Calculated properties

Calculations on the gas-phase dissociative electron attachment e⁻ + SbEt2 → SbEt⁻ + C2H5 with r²SCAN-D4//ωB97X-D3(BJ) (remark: not checked against measurements) yield a minimum energy thermochemically required for the reaction at 0 K of 0.90 eV.
Calculations on the gas-phase ion-pair formation e⁻ + SiFI → SiI⁺ + F⁻ + e⁻ with r²SCAN-D4//ωB97X-D3(BJ) (remark: not checked against measurements) yield a minimum energy thermochemically required for the reaction at 0 K of 10.11 eV.
With B2GP-PLYP-D3(BJ)//ωB97X-D3(BJ), we obtain for the dissociation of an isolated InOF molecule into InF and O⁻ upon capture of a free electron (remark: not checked against measurements) a minimum energy thermochemically required for the reaction at 0 K of 0.61 eV.
With r²SCAN-D4//ωB97X-D3(BJ), we obtain for the gas-phase dissociative electron attachment e⁻ + AlMe2(dmae) → AlMe(dmae)⁻ + CH3 (dmae: 2-dimethylaminoethoxo) (remark: not checked against measurements) a minimum energy thermochemically required for the reaction at 0 K of 3.19 eV.
With ωB97M-V//ωB97X-D3(BJ), we obtain for the gas-phase dissociative electron attachment e⁻ + SnMe2(OMe)2 → SnMe(OMe)2 + CH3⁻ (remark: not checked against measurements) a minimum energy thermochemically required for the reaction at 0 K of 2.86 eV.
With PBE0-D3(BJ)//ωB97X-D3(BJ), we obtain for the gas-phase dissociative ionization e⁻ + GaMe3(PH3) → GaMe3⁺ + PH3 + 2 e⁻ (remark: not checked against measurements) a minimum energy thermochemically required for the reaction at 0 K of 8.78 eV.
Calculations on the gas-phase dissociative electron attachment e⁻ + AlCl3(NCMe) → AlCl2(NCMe)⁻ (as loosely held pieces) + Cl (NCMe: acetonitrile) with CCSD(T)//ωB97X-D3(BJ) (remark: not checked against measurements) yield a minimum energy thermochemically required for the reaction at 0 K of 3.35 eV.
With ωB97M-V//ωB97X-D3(BJ), we obtain for the gas-phase dissociative ionization e⁻ + ScCl2(NEtMe) → ScCl(NEtMe)⁺ + Cl + 2 e⁻ (remark: not checked against measurements) a minimum energy thermochemically required for the reaction at 0 K of 11.08 eV.
Calculations on the gas-phase ion-pair formation e⁻ + GeMe3I → GeMe3⁺ + I⁻ + e⁻ with PBE0-D3(BJ)//ωB97X-D3(BJ) (remark: not checked against measurements) yield a minimum energy thermochemically required for the reaction at 0 K of 6.50 eV.
Calculations on the gas-phase dissociative ionization e⁻ + AlCpCl2 → AlCl2 + Cp⁺ + 2 e⁻ with r²SCAN-D4//ωB97X-D3(BJ) (remark: not checked against measurements) yield a minimum energy thermochemically required for the reaction at 0 K of 11.44 eV.
With B2GP-PLYP-D3(BJ)//ωB97X-D3(BJ), we obtain for dissociative electron ionisation of an isolated FeO molecule into Fe⁺, neutral O and 2 outgoing electrons (remark: not checked against measurements; the double hybrid and the other functionals disagree; a ground state's spin is unsure) a minimum energy thermochemically required for the reaction at 0 K of 11.16 eV.
Calculations on the reaction TiF₂Cl₂(g) + e⁻ → TiFCl₂⁺(g) + F⁻(g) + e⁻ with r²SCAN-D4//ωB97X-D3(BJ) (remark: not checked against measurements) yield a minimum energy thermochemically required for the reaction at 0 K of 11.34 eV.
With B2GP-PLYP-D3(BJ)//ωB97X-D3(BJ), we obtain for the dissociation of an isolated SnH₃Cl molecule into SnH₃ and Cl⁻ upon capture of a free electron (remark: not checked against measurements) a minimum energy thermochemically required for the reaction at 0 K of 0.41 eV.
With PBE0-D3(BJ)//ωB97X-D3(BJ), we obtain for the gas-phase ion-pair formation e⁻ + Ni(EtCp)F → NiF⁻ + EtCp⁺ + e⁻ (remark: not checked against measurements; a ground state's spin is unsure) a minimum energy thermochemically required for the reaction at 0 K of 9.94 eV.
Calculations on the gas-phase dissociative ionization e⁻ + V(OMe)4 → V(OMe)3⁺ + OCH3 + 2 e⁻ with PBE0-D3(BJ)//ωB97X-D3(BJ) (remark: not checked against measurements) yield a minimum energy thermochemically required for the reaction at 0 K of 9.94 eV.
With PBE0-D3(BJ)//ωB97X-D3(BJ), we obtain for the gas-phase ion-pair formation e⁻ + WO2(NMe2) → WO(NMe2)⁺ + O⁻ + e⁻ (remark: not checked against measurements; a ground state's spin is unsure) a minimum energy thermochemically required for the reaction at 0 K of 13.22 eV.
Calculations on the reaction RhOBr(g) + e⁻ → RhO⁺(g) + Br(g) + 2e⁻ with CCSD(T)//ωB97X-D3(BJ) (remark: not checked against measurements; some of this molecule's thresholds have a large triples correction) yield a minimum energy thermochemically required for the reaction at 0 K of 11.47 eV.
Calculations on the gas-phase dissociative electron attachment e⁻ + GeCl3(OSiMe3) → GeCl3⁻ + OSiMe3 with ωB97M-V//ωB97X-D3(BJ) (remark: not checked against measurements) yield a minimum energy thermochemically required for the reaction at 0 K of 0.52 eV.
With ωB97M-V//ωB97X-D3(BJ), we obtain for the gas-phase dissociative electron attachment e⁻ + AlMe3(thf) → AlMe3⁻ + THF (thf: tetrahydrofuran) (remark: not checked against measurements) a minimum energy thermochemically required for the reaction at 0 K of 1.17 eV.
Calculations on the gas-phase dissociative ionization e⁻ + BH2(PH3) → BH(PH3) + H⁺ + 2 e⁻ with B2GP-PLYP-D3(BJ)//ωB97X-D3(BJ) (remark: not checked against measurements) yield a minimum energy thermochemically required for the reaction at 0 K of 17.74 eV.
With B2GP-PLYP-D3(BJ)//ωB97X-D3(BJ), we obtain for the dissociation of an isolated HfH₃(SH) molecule into HfH₂(SH) and H⁻ upon capture of a free electron (remark: not checked against measurements) a minimum energy thermochemically required for the reaction at 0 K of 2.78 eV.
Calculations on the gas-phase dissociative electron attachment e⁻ + HfMeF3 → HfF3⁻ + CH3 with r²SCAN-D4//ωB97X-D3(BJ) (remark: not checked against measurements) yield a minimum energy thermochemically required for the reaction at 0 K of 2.22 eV.
With PBE0-D3(BJ)//ωB97X-D3(BJ), we obtain for the gas-phase ion-pair formation e⁻ + RuEt → Ru⁻ + C2H5⁺ + e⁻ (remark: not checked against measurements; a species has a lower, rearranged form; an atom's spin-orbit lowering may be too small) a minimum energy thermochemically required for the reaction at 0 K of 9.44 eV.
With B2GP-PLYP-D3(BJ)//ωB97X-D3(BJ), we obtain for the appearance of Cl⁺ from gaseous RuCl(OH) under electron impact (co-products: Ru(OH) + 2 e⁻) (remark: not checked against measurements) a minimum energy thermochemically required for the reaction at 0 K of 17.07 eV.